* TaC₂O₄ (C2/m): r²SCAN+rVV10 energy of formation -1.7 eV per atom
* SnLi₂GeO₄ (I4̄2m): r2SCAN energy of formation -1.8 eV per atom